At the HSE06 on r²SCAN geometries level, a Zn atom (neighbours O at 1.91, 1.92 and 1.98 Å; H at 1.75 Å; nearest metal Zn at 3.09 Å; 1.75 Å from the defect) at interstitial H (charge 0; as H on metal; nearest metals Zn at 1.7 Å, Zn at 1.8 Å, Ga at 3.1 Å, Zn at 3.4 Å and Ga at 3.6 Å) in reduced-density amorphous InGaZnO4 (ρ = 5.53 g cm⁻³) (remark: a learned potential made the glass; the structure isn't a minimum in HSE06; this form is never the stable one in HSE06) shows an integrated s spin density within the atom's PAW sphere of -0.005 electrons, a p component of the local spin magnetization in the PAW sphere of 0.025 electrons and a d component of the site-projected spin magnetisation (PAW sphere) of 0.045 electrons.